Computed values

crystal; symmetry; theory; result
Sc3Pd2Zn; P4/mmm; HISS; "elastic stiffness coefficient c33 157.9 GPa; elastic stiffness coefficient c44 48.45 GPa; Hill-averaged Poisson ratio 0.298; speed of sound (longitudinal, polycrystalline) 5.121 km/s; transverse sound velocity v_t of the polycrystalline aggregate 2.745 km/s; θ_D from the mean sound velocity 346.4 K"
Hf2GaAl3; R-3m; DFT (PBEsol); "elastic stiffness coefficient c33 251.5 GPa; elastic stiffness coefficient c44 97.77 GPa; direction-averaged Drude plasma frequency 2.352 eV; in-plane Drude plasma frequency 2.275 eV; unscreened plasma frequency along c 2.500 eV; direction-averaged ρλ 35.07 10⁻¹⁶ Ω m²"
AlPdO2; R-3m, #166; BEEF-vdW; "elastic stiffness coefficient c33 551.2 GPa; elastic stiffness coefficient c44 50.52 GPa; Hill-averaged Poisson ratio 0.278; speed of sound (longitudinal, polycrystalline) 6.880 km/s; transverse sound velocity v_t of the polycrystalline aggregate 3.817 km/s; θ_D from the mean sound velocity 572.0 K"
V4GaSi; P4/mmm; HSE06 hybrid DFT; "elastic stiffness coefficient c33 339.6 GPa; elastic stiffness coefficient c44 108.6 GPa; Hill-averaged Poisson ratio 0.291; speed of sound (longitudinal, polycrystalline) 7.114 km/s; transverse sound velocity v_t of the polycrystalline aggregate 3.865 km/s; θ_D from the mean sound velocity 544.3 K"
NiYSi; P4/nmm, #129; HSE06 hybrid DFT; "elastic stiffness coefficient c33 148.6 GPa; elastic stiffness coefficient c44 51.15 GPa; Hill-averaged Poisson ratio 0.275; speed of sound (longitudinal, polycrystalline) 5.644 km/s; transverse sound velocity v_t of the polycrystalline aggregate 3.143 km/s; θ_D from the mean sound velocity 400.0 K"
RhScLaSi2; I-4m2, #119; DFT (PBEsol); "elastic stiffness coefficient c33 189.8 GPa; elastic stiffness coefficient c44 62.59 GPa; direction-averaged Drude plasma frequency 2.797 eV; in-plane Drude plasma frequency 3.028 eV; unscreened plasma frequency along c 2.265 eV; direction-averaged ρλ 22.50 10⁻¹⁶ Ω m²"
Sc4PS4; I4/m, #87; DFT (PBEsol); "elastic stiffness coefficient c33 207.3 GPa; elastic stiffness coefficient c44 42.40 GPa; Hill-averaged Poisson ratio 0.225; speed of sound (longitudinal, polycrystalline) 6.866 km/s; transverse sound velocity v_t of the polycrystalline aggregate 4.091 km/s; θ_D from the mean sound velocity 504.8 K"
Mg4Co; I4/m; DFT (PBEsol); "elastic stiffness coefficient c33 122.2 GPa; elastic stiffness coefficient c44 52.94 GPa; Hill-averaged Poisson ratio 0.217; speed of sound (longitudinal, polycrystalline) 5.841 km/s; transverse sound velocity v_t of the polycrystalline aggregate 3.513 km/s; θ_D from the mean sound velocity 439.1 K"
AuTi7; P4/mmm, #123; DFT (PBEsol); "elastic stiffness coefficient c33 135.3 GPa; elastic stiffness coefficient c44 60.68 GPa; Hill-averaged Poisson ratio 0.408; speed of sound (longitudinal, polycrystalline) 4.881 km/s; transverse sound velocity v_t of the polycrystalline aggregate 1.919 km/s; θ_D from the mean sound velocity 254.2 K"
Ti3NiCu8; P-3m1; DFT (PBEsol); "elastic stiffness coefficient c33 278.4 GPa; elastic stiffness coefficient c44 50.21 GPa; Hill-averaged Poisson ratio 0.421; speed of sound (longitudinal, polycrystalline) 4.845 km/s; transverse sound velocity v_t of the polycrystalline aggregate 1.785 km/s; θ_D from the mean sound velocity 260.7 K"
BaSnV2O8; P-3m1; BEEF-vdW; "elastic stiffness coefficient c33 83.82 GPa; elastic stiffness coefficient c44 24.27 GPa; Hill-averaged Poisson ratio 0.314; speed of sound (longitudinal, polycrystalline) 5.039 km/s; transverse sound velocity v_t of the polycrystalline aggregate 2.627 km/s; θ_D from the mean sound velocity 339.3 K"
TiZrHfN3; P3m1, #156; DFT (PBEsol); "elastic stiffness coefficient c33 456.2 GPa; elastic stiffness coefficient c44 206.6 GPa; direction-averaged Drude plasma frequency 7.005 eV; in-plane Drude plasma frequency 6.974 eV; unscreened plasma frequency along c 7.068 eV; direction-averaged ρλ 8.179 10⁻¹⁶ Ω m²"
PtBaRb2O4; I-4m2, #119; DFT (PBEsol); "elastic stiffness coefficient c33 72.80 GPa; elastic stiffness coefficient c44 10.34 GPa; Hill-averaged Poisson ratio 0.333; speed of sound (longitudinal, polycrystalline) 3.659 km/s; transverse sound velocity v_t of the polycrystalline aggregate 1.831 km/s; θ_D from the mean sound velocity 232.8 K"
RhAcH6; R-3m, #166; DFT (PBEsol); "elastic stiffness coefficient c33 99.68 GPa; elastic stiffness coefficient c44 41.46 GPa; Hill-averaged Poisson ratio 0.230; speed of sound (longitudinal, polycrystalline) 4.141 km/s; transverse sound velocity v_t of the polycrystalline aggregate 2.452 km/s; θ_D from the mean sound velocity 380.0 K"
GaAlNb8Ge2; P422, #89; DFT (PBEsol); "elastic stiffness coefficient c33 273.2 GPa; elastic stiffness coefficient c44 122.2 GPa; maximum zone-centre vibrational frequency of the computational cell 398.6 cm-1; Hill-averaged Poisson ratio 0.274; speed of sound (longitudinal, polycrystalline) 6.224 km/s; transverse sound velocity v_t of the polycrystalline aggregate 3.473 km/s"
ScTaAg8; P4/m; DFT (PBEsol); "elastic stiffness coefficient c33 161.0 GPa; elastic stiffness coefficient c44 76.68 GPa; Hill-averaged Poisson ratio 0.335; speed of sound (longitudinal, polycrystalline) 4.256 km/s; transverse sound velocity v_t of the polycrystalline aggregate 2.123 km/s; θ_D from the mean sound velocity 276.4 K"
HgHfF6; R-3; DFT (PBEsol); "elastic stiffness coefficient c33 20.58 GPa; elastic stiffness coefficient c44 10.73 GPa; Hill-averaged Poisson ratio 0.031; speed of sound (longitudinal, polycrystalline) 1.633 km/s; transverse sound velocity v_t of the polycrystalline aggregate 1.136 km/s; θ_D from the mean sound velocity 138.9 K"
PtCuCaSi2; I-4m2, #119; HSE06 hybrid DFT; "elastic stiffness coefficient c33 203.6 GPa; elastic stiffness coefficient c44 63.05 GPa; Hill-averaged Poisson ratio 0.298; speed of sound (longitudinal, polycrystalline) 5.155 km/s; transverse sound velocity v_t of the polycrystalline aggregate 2.767 km/s; θ_D from the mean sound velocity 358.7 K"
Hf3Se4Te2; P-3m1, #164; rVV10; "elastic stiffness coefficient c33 41.62 GPa; elastic stiffness coefficient c44 11.18 GPa; Hill-averaged Poisson ratio 0.239"
Cu3Sc2Ca; P4/mmm, #123; DFT (PBEsol); "elastic stiffness coefficient c33 125.4 GPa; elastic stiffness coefficient c44 34.76 GPa; Hill-averaged Poisson ratio 0.294; speed of sound (longitudinal, polycrystalline) 4.928 km/s; transverse sound velocity v_t of the polycrystalline aggregate 2.661 km/s; θ_D from the mean sound velocity 337.8 K"
TaTi3CN3; P4/mmm, #123; DFT (PBEsol); "elastic stiffness coefficient c33 687.1 GPa; elastic stiffness coefficient c44 171.4 GPa; Hill-averaged Poisson ratio 0.224; speed of sound (longitudinal, polycrystalline) 8.569 km/s; transverse sound velocity v_t of the polycrystalline aggregate 5.110 km/s; θ_D from the mean sound velocity 787.9 K"
In4GeS3; I4/mmm; DFT (PBEsol); "elastic stiffness coefficient c33 130.4 GPa; elastic stiffness coefficient c44 28.67 GPa; Hill-averaged Poisson ratio 0.280; speed of sound (longitudinal, polycrystalline) 4.366 km/s; transverse sound velocity v_t of the polycrystalline aggregate 2.414 km/s; θ_D from the mean sound velocity 287.4 K"
KRbTe; P4/nmm, #129; DFT (PBEsol); "elastic stiffness coefficient c33 27.01 GPa; elastic stiffness coefficient c44 6.21 GPa; Hill-averaged Poisson ratio 0.289; speed of sound (longitudinal, polycrystalline) 2.600 km/s; transverse sound velocity v_t of the polycrystalline aggregate 1.416 km/s; θ_D from the mean sound velocity 134.4 K"
GePb2Te3; P-3m1; HSE06 hybrid DFT; "elastic stiffness coefficient c33 73.12 GPa; elastic stiffness coefficient c44 47.76 GPa; Hill-averaged Poisson ratio 0.217; speed of sound (longitudinal, polycrystalline) 3.388 km/s; transverse sound velocity v_t of the polycrystalline aggregate 2.036 km/s; θ_D from the mean sound velocity 211.7 K"